Calculated properties

a-SiO₂ (4.1 Si-CH₃/nm²), F atom (bonded to Hf; F-Hf 1.90 Å; one of 2 alike) of intact adsorbed HfF4, coverage 0.69 per nm² by r²SCAN+rVV10 (remark: one small patch, and a learned potential made the glass) => height along the surface normal, measured from the adsorbate-free slab's topmost heavy atom 1.1 Å
hydroxylated α-Al₂O₃(0001) (15.3 bridging OH/nm²), O atom (in C10H14IrO4; bonded to C and Ir; O-C 1.28 Å, O-Ir 1.99 Å; one of 2 alike) of the adsorbed product of the step O-H* + Ir(acac)3 → O-Ir(acac)2* + Hacac, coverage 0.73 per nm² by r²SCAN+rVV10 (remark: the product may have lower forms) => height along the surface normal, measured from the adsorbate-free slab's topmost heavy atom 2.4 Å
bare (001) surface of monoclinic HfO₂, O atom (in O2; bonded to O, and to 2 Hf of the surface; O-O 1.40 Å, O-surface Hf 2.19 to 2.30 Å) of reacted O3 (split into O2 (on Hf) and O (on Hf and O)), coverage 0.95 per nm² by r²SCAN+rVV10 (remark: the surface is metastable, as it has a lower form; other products may be lower) => height along the surface normal, measured from the adsorbate-free slab's topmost heavy atom 0.3 Å